DFT results

Crystal, Case, Functional, Remark, "a_iso (115In, atom with the most spin, q = 0) [MHz]"
In_P near the Al2O3/In-terminated InP(001) interface, "7.8 Å into the InP from interface 2, the lower cation-terminated (001) face of InP against Al2O3, at a site bonded to 4 In", HSE, one site in one model; this method missed its lab check, -133.4